DFT results

According to HSE03, a (100)-oriented surface of tetragonal Ca$_4$Pd$_2$N (I4/mmm) (4.7 Å thick) (remark: doubtful: it includes the strain energy of another functional's geometry) has a surface energy per unit area of 0.6 J/m2.
At the PET-OMat-S (machine-learned potential) level, a (110)-oriented surface of tetragonal TiCoNiCu (P4mm) (4.2 Å thick) shows a surface energy per unit area of 1.8 J/m2.
At the LDA level, a (10$\bar{1}$0)-oriented surface of hexagonal UPdGa (P$\bar{6}$2m) (5.9 Å thick) (remark: doubtful: it includes the strain energy of another functional's geometry) shows a surface energy per unit area of 2.0 J/m2.
According to r2SCAN, a (001)-oriented surface of monoclinic bismuth oxyselenide (C2/c) (5.7 Å thick) has a surface energy per unit area of 0.4 J/m2.
At the r2SCAN level, a (010)-oriented surface of monoclinic Ni$_3$AgSn$_2$Sb (Cm) (4.1 Å thick) shows a surface energy per unit area of 1.0 J/m2.
According to HSE06, a (100)-oriented surface of tetragonal ZrInTe (I4/mmm) (6.0 Å thick) (remark: doubtful: it includes the strain energy of another functional's geometry) has a surface energy per unit area of 1.0 J/m2.
At the HSE06 level, a (11$\bar{2}$0)-oriented surface of rhombohedral InGa$_2$BAs$_4$ (R3m) (9.8 Å thick) (remark: doubtful: it includes the strain energy of another functional's geometry) shows a surface energy per unit area of 0.3 J/m2.
According to PET-MAD-S 1.6 (machine-learned potential), the (010) surface of Ti4Mo3 (Cm) (7.9 Å film) has a surface energy per unit area of 2.6 J/m2.
According to PBEsol, the (010) surface of SrSb2 (P21/m) (13.0 Å film) has a surface energy per unit area of 0.6 J/m2.
At the r2SCAN level, the (110) surface of Mg2Zr2Ti (I4/mmm) (8.5 Å film) shows a surface energy per unit area of 1.5 J/m2.
According to r2SCAN, a (110)-oriented surface of tetragonal Al$_2$GeS (I$\bar{4}$2d) (5.9 Å thick) has a surface energy per unit area of 0.8 J/m2.
According to PBEsol, a (110)-oriented surface of tetragonal ordered BaSe$_{0.5}$Te$_{0.5}$ (P4/mmm) (10.1 Å thick) has a surface energy per unit area of 0.3 J/m2.
At the BEEF-vdW level, a (110)-oriented surface of tetragonal Hf$_4$CuZn$_3$ (P4/mmm) (6.8 Å thick) (remark: doubtful: it includes the strain energy of another functional's geometry) shows a surface energy per unit area of 1.8 J/m2.
At the BEEF-vdW level, a (11$\bar{2}$0)-oriented surface of trigonal Ca$_3$Zn$_2$Ga (P$\bar{3}$m1) (7.7 Å thick) (remark: doubtful: it includes the strain energy of another functional's geometry) shows a surface energy per unit area of 0.7 J/m2.
At the r²SCAN+D4 level, a (010)-oriented surface of orthorhombic tellurium dioxide (Fdd2) (10.6 Å thick) shows a surface energy per unit area of 0.6 J/m2.
At the SOGGA level, a (11$\bar{2}$0)-oriented surface of rhombohedral Ca$_2$LaBiO$_6$ (R$\bar{3}$) (6.0 Å thick) (remark: doubtful: it includes the strain energy of another functional's geometry) shows a surface energy per unit area of 1.0 J/m2.
According to PBEsol, the (001) surface of NbGa (I41/amd) (9.8 Å film) has a surface energy per unit area of 2.3 J/m2.
According to SOGGA, a (001)-oriented surface of orthorhombic Ba$_2$PbF$_6$ (Immm) (19.2 Å thick) has a surface energy per unit area of 0.5 J/m2.
According to MEAM (force field), a (11$\bar{2}$0)-oriented surface of rhombohedral MnFeNi$_2$ (R3m) (3.7 Å thick) has a surface energy per unit area of 1.9 J/m2.
According to HISS, a (110)-oriented surface of tetragonal NiAl$_5$ (P4/mmm) (5.9 Å thick) (remark: doubtful: it includes the strain energy of another functional's geometry) has a surface energy per unit area of 1.3 J/m2.
According to r2SCAN, the (100) surface of Sn2HgBi2 (P-1) (17.6 Å film) (remark: doubtful: it includes the strain energy of another functional's geometry) has a surface energy per unit area of 0.4 J/m2.
According to mBEEF, the (100) surface of SrScHfPt2 (I-4m2) (6.8 Å film) (remark: doubtful: it includes the strain energy of another functional's geometry) has a surface energy per unit area of 1.3 J/m2.
At the BLYP level, a (11$\bar{2}$0)-oriented surface of rhombohedral ordered Ba$_{0.5}$Sr$_{0.5}$Cl$_2$ (R$\bar{3}$m) (10.0 Å thick) (remark: doubtful: it includes the strain energy of another functional's geometry) shows a surface energy per unit area of 0.2 J/m2.
According to N12, the (100) surface of Ti6RuFe (I4/mmm) (10.6 Å film) (remark: doubtful: it includes the strain energy of another functional's geometry) has a surface energy per unit area of 2.2 J/m2.
According to r2SCAN, a (110)-oriented surface of orthorhombic MgScZr$_2$ (Pmm2) (5.1 Å thick) has a surface energy per unit area of 1.3 J/m2.
According to PBEsol, a (0001)-oriented surface of rhombohedral Ti$_3$In$_2$ (R$\bar{3}$m) (4.9 Å thick) has a surface energy per unit area of 1.7 J/m2.
According to r2SCAN, a (101)-oriented surface of tetragonal Zr$_4$VN$_4$ (I4/m) (7.6 Å thick) has a surface energy per unit area of 2.4 J/m2.
At the SG4 level, a (11$\bar{2}$0)-oriented surface of rhombohedral La$_2$IrAg (R$\bar{3}$m) (6.3 Å thick) (remark: doubtful: it includes the strain energy of another functional's geometry) shows a surface energy per unit area of 1.0 J/m2.
According to LDA, a (010)-oriented surface of monoclinic BaScAuS$_3$ (P2$_1$/m) (7.8 Å thick) (remark: doubtful: it includes the strain energy of another functional's geometry) has a surface energy per unit area of 0.7 J/m2.
At the PBEsol level, the (001) surface of SrCa2Ir (Cmcm) (9.2 Å film) shows a surface energy per unit area of 0.5 J/m2.
According to TM, the (001) surface of HfTiAuN (Cmcm) (6.4 Å film) (remark: doubtful: it includes the strain energy of another functional's geometry) has a surface energy per unit area of 2.1 J/m2.
According to HISS, a (11$\bar{2}$0)-oriented surface of trigonal YbZn$_2$As$_2$ (P$\bar{3}$m1) (6.2 Å thick) (remark: doubtful: it includes the strain energy of another functional's geometry) has a surface energy per unit area of 0.8 J/m2.